First-principles data

[r2SCAN+rVV10] Cl adsorbed on clean Ni(111), coverage 19.2 nm⁻², surface unit cell of 0.62 nm² (remark: a lower structure may exist; a rebuilt layer, which a real surface needn't reach): average Bader charge before modification on lifted surface Ni bonded to 5 added Cl = -0.04 e, mean net Bader charge after modification, lifted surface Ni atoms bonded to 5 added Cl atoms = 1.09 e
[transition-state theory on rev-vdW-DF2//r2SCAN+rVV10] SiOCH model surface of methylated a-SiO2 (2.8 Si-CH3/nm², 1.4 OH/nm²), reaction OH* + FC6H4NH2 → C6H5FN* + H2O, cell footprint 1.45 nm², gas pressure set to 10 Pa (remark: this method missed its lab check on sticking probabilities; one patch of a glass that a learned potential made; the slab may have a lower form; with estimated vibrations): Arrhenius activation energy for reaction from the adsorbed state (250 °C) = 1.71 eV, decadic logarithm of the rate coefficient in s⁻¹ for reaction out of the adsorbed state at 250 °C = -4.5, log10 of the back-reaction rate constant in s⁻¹ at 250 °C = 2.9, log10 of the reactive sticking coefficient at 250 °C = -14.6
[r2SCAN+rVV10] amorphous phase of Ga2O3, reaction Ga-O + H2O → Ga-OH + H-O of one molecule with one Ga-O bond, one representative bond, d(Ga–O) = 1.84 Å, forming ∠Ga–O–Ga = 99° and 129°, attacked Ga bound to 5 O, leaving O to 3 Ga (remark: this method missed its lab check on reaction energies; a learned potential made the glass; other bonds change too; the search is unsure in glasses with a metal; the attacked bond doesn't fully break): change in Gibbs free energy on reaction at 1 bar per gaseous species and 25 °C = 0.14 eV, change in Gibbs free energy on reaction at 1 bar per gaseous species and 400 °C = 0.77 eV, change in Gibbs free energy on reaction at 1 bar per gaseous species and 900 °C = 1.58 eV
[HSE06 on r2SCAN geometries] amorphous InGaZnO4 with a low mass density of 5.53 g cm⁻³, Ga atom (bonded to 4 O; 3.63 Å from the defect) at an O vacancy (charge 0; the missing O was bonded to 1 In, 1 Ga and 2 Zn; nearest metals In at 1.9 Å, Zn at 2.0 Å, Zn at 2.2 Å, Ga at 2.3 Å and Zn at 3.6 Å) (remark: such values missed their lab check; a learned potential made the glass): ⁷¹Ga QCC (C_Q) = -27.5 MHz